First-principles data

We ran N12 on Al7PSb6 [I-4m2] (remark: without LO-TO splitting) and found that its highest optical phonon frequency at Γ is 379 1/cm. When MoRuCoAl9 [R3] is calculated with PET-OMat-S (machine-learned potential), the softest optical mode frequency at q = 0 (negative if unstable) is 107.9 1/cm. When tetragonal C1 Hf2 N1 [#141] is calculated with r2SCAN, the volume is 12.0 Å³ per atom. When CuSiF6 [P-31c] is calculated with r2SCAN, the volume is 10.5 Å³ per atom. When Sc2LiCu2 [I4/mmm] is calculated with PBEsol (remark: without LO-TO splitting), the highest optical phonon frequency at Γ is 349 1/cm. We ran r2SCAN on Au3TeO3F3 [R3] and found that its formation energy from the elements is -0.64 eV atom⁻¹. When Fe2AlB2 MAB phase ([100]–[001] shear strain: +5.4%) is calculated with SevenNet-l3i5 (machine-learned potential), the E_strain is 12.75 meV atom⁻¹ and the τ_shear is 8.054 GPa. We ran r2SCAN on rhombohedral K1 S1 Sc1 Se1 [#160] (remark: without LO-TO splitting) and found that its highest optical phonon frequency at Γ is 314 1/cm. When monoclinic Bi1 In1 Sb2 Te6 [#5] (C2 configuration, 54% heteroatomic pairs) is calculated with PET-OMAD-S (machine-learned potential) (remark: doubtful), the energy relative to the Imm2 ordering with 67% unlike pairs is -1.592 meV atom⁻¹. When MgAgZn2Te4 [Ama2] is calculated with HSEsol, the volume is 29.7 Å³ per atom. When triclinic C5H3ClN2O2 [#1] (pressurized to 2 GPa) is calculated with r2SCAN+D3(BJ), the longest N bond length in the first coordination shell is 1.328 Å and the volumetric strain is -9.842 %. We ran r2SCAN on rhombohedral Bi1 Br6 In1 Na2 [#146] and found that its directionally averaged hole effective mass (harmonic mean) is 0.899 m₀. We ran r2SCAN on LiNbO3-type MgTiO3 ((0001)-plane biaxial strain: -2%) and found that its directionally averaged hole effective mass (harmonic mean) is 1.824 m₀, its E_strain is 10.38 meV atom⁻¹ and its ⟨σ∥⟩ (tension positive) is -8.342 GPa. When monoclinic O7 Sc2 V2 [#12] (FM state) is calculated with PBEsol, the maximum spin magnetic moment on a single atom is 0.960 Bohr magnetons. When Ag2SnTiTe4 [Fmm2] is calculated with r2SCAN, the directionally averaged hole effective mass (harmonic mean) is 0.240 m₀. When orthorhombic B2 Ba1 O7 Sc2 [#63] is calculated with r2SCAN, the volume is 13.5 Å³ per atom.